DFT results

La/Mo co-substituted Pca2₁ HfO2 (La on 12.5% of cation sites, Mo on 6.25% of cation sites), no applied stress, random alloy modelled by one Hf26La4Mo2O64 SQS, single-domain, axis convention: 1 the longest axis, 3 parallel to P on the fluorite-referenced branch by PBEsol (remark: not checked against measurements; uncertain, as one strain is very soft) -> piezoelectric constant d33 -3.1 pm/V, piezoelectric constant d31 -7.0 pm/V, piezoelectric constant d32 -0.2 pm/V, piezoelectric constant d15 -3.8 pm/V, piezoelectric constant d24 9.1 pm/V
amorphous Ga-Zn oxide (Ga:Zn = 1:2), Zn atom (bonded to 4 O; 3.82 Å from the defect) at an O vacancy holding one H (charge +1; as H on metal; the missing O was bonded to 2 Ga and 1 Zn; nearest metals Zn at 1.9 Å, Ga at 2.0 Å, Ga at 2.4 Å, Zn at 3.2 Å and Ga at 3.3 Å) by r²SCAN (remark: such values missed their lab check; a learned potential made the glass) -> quadrupole coupling C_Q of ⁶⁷Zn 29.0 MHz, field-gradient asymmetry η 0.78
single Cr atom adsorbed on clean TiC(100) by RPBE (remark: the same calculation in r2SCAN+rVV10 missed its lab check on metal adatoms) -> adsorption energy from the free atom (negative if bound) -1.599 eV
near-interfacial V_O defect containing 2 added Cl atoms, a-Al2O3 on a-InGaZnO4, distance from interface 1 into the amorphous Al2O3: 0.6 Å by TASK (remark: one site in one model; one charge is only metastable; the glass itself may hold the carrier; its depth differs with its charge; the same calculation in HSE06 missed its lab check) -> transition level above valence band of amorphous InGaZnO4 (+2/+1) -0.16 eV, transition level above valence band of amorphous InGaZnO4 (+2/0) -0.29 eV
amorphous phase of In-Ga-Zn-O with 1:3:6 cation stoichiometry, O atom (bonded to 1 In, 1 Ga and 2 Zn; 3.31 Å from the defect) at an O vacancy holding two H (charge +2; as one H on metal and a hydroxyl; the missing O was bonded to 4 Zn; nearest metals Zn at 1.8 Å, Zn at 2.1 Å, Zn at 2.7 Å, Zn at 2.9 Å and Ga at 3.5 Å) by HSE06 on r²SCAN geometries (remark: such values missed their lab check; a learned potential made the glass) -> quadrupole coupling C_Q of ¹⁷O -3.71 MHz
Ti2AlC (P63/mmc), MAX-phase structure, in tension along [10-10], other stresses relaxed by r²SCAN -> volume change (at 1% tensile strain) 0.7 %, volume change (at 2.5% tensile strain) 1.6 %, volume change (at 5% tensile strain) 3.3 %, volume change (at 7.5% tensile strain) 5.0 %, volume change (at 10% tensile strain) 6.6 %, volume change (at 12.5% tensile strain) 8.2 %
AbBcBbA BcCaCcB to AbBcBbA CaAbAaC sliding transition of a parallel WSi2N4 bilayer, under a normal load of 2 GPa, stacking sequence read from the bottom, uppercase = anion by LDA (remark: not checked against measurements) -> 2D elastic constant C11 of one layer 579.2 N/m, 2D elastic constant C12 of one layer 169.4 N/m
reaction Ni(iPr-amd)2* → Ni(CH3CH(CH3)NC(CH3)NC(CH3)CH3)(iPr-amd)* + H* on Al/Ni-terminated NiAl(110) precovered with 2.4 CH3 per nm², 1.64 nm² cell, iPr-amd: N,N'-diisopropylacetamidinate by harmonic transition-state theory on r²SCAN+rVV10//rev-vdW-DF2 (remark: the same calculation in rev-vdW-DF2 missed its lab check on clean surfaces' barriers; the barrier may be far too high, as the path may not begin at the reactant's lowest pose; the surface itself rearranges; may be too fast, as any rise to the separated fragments isn't counted) -> log10 of the forward rate constant in s⁻¹ (200 °C) 0.0, log10 of the forward rate constant in s⁻¹ (300 °C) 2.5, log10 of the forward rate constant in s⁻¹ (400 °C) 4.3
Ta-doped cubic SrTiO3 (Pm-3m) with 12.5% of the Ti sites substituted (2.1×10²¹ cm⁻³), periodically doped with neutral impurities, r2SCAN cell parameters from before doping, excluding SOC by r²SCAN (remark: the same calculation in HSE06 missed its lab check; forms that distort the whole host were lower) -> Fermi level above the valence band edge 2.769 eV, optical effective mass of the electrons 0.753 m_e, unscreened plasma energy 1.96 eV
adsorbate-free β-Si3N4(0001), C atom (in C12H9Co2O6; bonded to O and Co; C-O 1.23 Å, C-Co 1.66 Å) of reacted dicobalt hexacarbonyl tert-butylacetylene (split into C12H9Co2O6 (on N and Si) and H (on N)), surface coverage 0.67 nm⁻² by r²SCAN on r²SCAN+rVV10 geometries (remark: the surface is metastable, as it has a lower form; other products may be lower) -> Bader charge of C (ground state) 0.71 e
amorphous phase of In-Ga-Zn-O with 3:2:1 cation stoichiometry, In atom (bonded to 6 O at 2.10 to 2.38 Å), pristine, quenched model 5 by r²SCAN (remark: such values missed their lab check, which had only other elements; a learned potential made the glass) -> quadrupole coupling C_Q of ¹¹⁵In 285 MHz, field-gradient asymmetry η 0.13
3C-CSi, substitutional manganese impurity at the carbon site, +1 charge state with 2 unpaired electrons, Mn displaced to an interstitial-like position next to a vacancy by PBEsol (partly with r²SCAN force constants) + T-matrix (remark: not checked against measurements; the defect's scattering is probably a little low; a charged defect's resonance can depend on the cell's size; leaves out scattering by the defect's spin or reorientation; from a small supercell, whose images affect the defect strongly) -> lowest resonant phonon-scattering frequency (sharp or broad, from the scattering phase shifts) 3.5 THz
Si3N4 on (111)-oriented Si, Si atom (bonded to 4 N at 1.71 to 1.76 Å; 3.2 Å from the defect's centre; 4.7 Å into the amorphous Si3N4 from the interface) at an N vacancy (charge +1; 3.6 Å into the amorphous Si3N4 from the interface) in a stack by PBEsol ΔSCF on HSE06 geometries (remark: atoms' shifts narrowly missed their lab check; one small model of the interface; atoms move off their sites; the frozen core made Si's shifts 12% too large in test molecules; includes this model's interface dipole) -> core-level Si 2p binding-energy shift (relative to the mean line inside the Si without the defect) 3.16 eV, initial-state part of the Si 2p shift (relative to the mean line inside the Si without the defect) 1.85 eV, final-state (screening) part of the Si 2p shift (relative to the mean line inside the Si without the defect) 1.31 eV
amorphous InZnO_x (In/Zn = 1/3), Zn atom (bonded to 4 O at 1.90 to 2.03 Å) (the 4th highest in coupling of 4 such), pristine, quenched model 5 by HSE06 on r²SCAN geometries (remark: such values missed their lab check; a learned potential made the glass) -> quadrupole coupling C_Q of ⁶⁷Zn -24.2 MHz
α-Al2O3 (R-3c, #167), H_i–Zr_Al pair, charge +1, spin 1/2, about C1 symmetry, nucleus: O with 1 H at 1.59 Å and 4 Al at 1.90 to 2.04 Å, 1.59 Å from the atom with the most spin by HSE06 (remark: this charge is never the stable one) -> isotropic ¹⁷O hyperfine coupling a -91.2 MHz, axial ¹⁷O hyperfine coupling b (A∥ = a + 2b) -27.0 MHz, quadrupole coupling eQVzz/h of ¹⁷O 1.66 MHz, field-gradient asymmetry η 0.55, net spin on the atom (in its Voronoi cell) 0.158 electrons, net s spin on the atom (in its PAW sphere) 0.011 electrons
unsupported (111) nanosheet comprising 6 cationic layers of m-HfO2 (P21/c), 2 Hf of the outermost cation layer replaced by Gd, with 1 O vacancy, per 49 Å² cell, no adsorbates by r²SCAN on r²SCAN+rVV10 geometries (remark: the same calculation in r2SCAN+rVV10 missed its lab check) -> segregation energy from the film's middle (negative if favorable) -1.149 eV per Gd
reaction Hf(CH3)* + H* → Hf* + CH4* on Hf/N-terminated HfN(100) by harmonic transition-state theory on optB88-vdW//rev-vdW-DF2 (remark: the same calculation in rev-vdW-DF2 missed its lab check on barriers; the saddle is only one stage's, and another may be higher; DFT didn't follow the whole path) -> log10 of the backward rate constant in s⁻¹ (300 °C, per site at unit coverages) 10.3
hafnon (HfSiO4), point defect Fe_Hf, charge -1, spin 5/2, about D2d symmetry, nucleus: Fe with 8 O at 2.07 to 2.32 Å, part of the defect and with the most spin by r²SCAN on HSE06 geometries -> net spin on the atom (in its Voronoi cell) 4.255 electrons
unsupported (011) nanosheet comprising 6 cationic layers of orthorhombic Pca21-ZrO2, polar axis along c, 3 H2O adsorbed on each surface and 1 H⁺ transferred from the positive to the negative surface per 38 Å² cell by one-shot HSE06 on r²SCAN+rVV10 orbitals and geometries (remark: not checked against measurements) -> surface energy (mean of both faces, relative to the crystal and free H2O at 0 K) -0.07 J/m2, energy relative to the bulk monoclinic (P21/c) phase and free H2O at 0 K 35.2 meV per cation
A-type La2O3, Ge_La–Ge_La pair, charge +1, spin 1/2, about C1 symmetry, nucleus: O with 5 La at 2.42 to 2.82 Å, 3.31 Å from the atom with the most spin, mean of 2 alike by HSE06 (remark: this charge is never the stable one) -> principal ¹⁷O hyperfine value (smallest in size) -6.49 MHz, principal ¹⁷O hyperfine value (middle in size) -6.54 MHz, principal ¹⁷O hyperfine value (largest in size) -17.6 MHz, core-polarization part of the isotropic ¹⁷O hyperfine coupling 3.02 MHz
amorphous InGaO_x (In/Ga = 1/2), Ga atom (bonded to 4 O; 3.83 Å from the defect) at an O vacancy (charge +2; the missing O was bonded to 3 Ga; nearest metals Ga at 2.0 Å, Ga at 2.1 Å, Ga at 2.2 Å, In at 3.2 Å and Ga at 3.7 Å) by LAK on r²SCAN geometries (remark: such values missed their lab check; a learned potential made the glass; includes a lasting rearrangement of the glass) -> quadrupole coupling C_Q of ⁷¹Ga -15.5 MHz
diamond cubic Si (Fd-3m), Sn on Si's site next to Te on Si's site, net spin 0 μB at charge +2 and 1 μB at charge +1 by HSE06 (remark: other motions may carry the capture; such barriers missed their lab check, and real ones can be far lower) -> Marcus capture barrier (electron capture at charge +2) 0.92 eV
amorphous In-Ga-Zn oxide (In:Ga:Zn = 1:3:2), O atom (bonded to 2 In and 2 Zn at 1.95 to 2.59 Å), defect-free, quenched sample 6 by HSE06 on r²SCAN geometries (remark: such values missed their lab check; a learned potential made the glass) -> quadrupole coupling C_Q of ¹⁷O 4.25 MHz
zinc-blende InP (F-43m), P on In's site next to Se on P's site, charge +1, C3v symmetry, local vibrational mode: the 5th highest of 5, in a phonon gap by r²SCAN (remark: its lab check passed, but had no case like this) -> harmonic wavenumber 221 cm-1